Computed values

Fm-3m SrS(100) on Pm-3m BaZrO3(100) was studied in r2SCAN+rVV10, where its ideal work of separation (W_sep) equals 1.75 J/m2, its shortest nearest-neighbor distance across the interface equals 2.60 Å and its interface dipole equals 0.453 eV.
hexagonal CdS(0001)A covered by rhombohedral Bi₂Te₂S(0001) was studied in r2SCAN+rVV10 with HSE06 band edges, where its band offset VBM(Bi₂Te₂S) − VBM(CdS) equals 1.06 eV and its band offset CBM(Bi₂Te₂S) − CBM(CdS) equals -0.898 eV.
Within r2SCAN+rVV10 with HSE06 band edges, face-centered cubic Ag(111) deposited on rhombohedral AlF₃(101̄1), coincidence cell 3 (remark: this method failed a lab check: a barrier's change between two metals on one substrate) is found to have an n-SBH of 1.62 eV and a p-SBH of 9.13 eV.
fcc Cu(100) on a tetragonal SnO(001) substrate was studied in r2SCAN+rVV10 (remark: this method failed a lab check: work of separation), where its ideal work of separation (W_sep) equals 1.25 J/m2.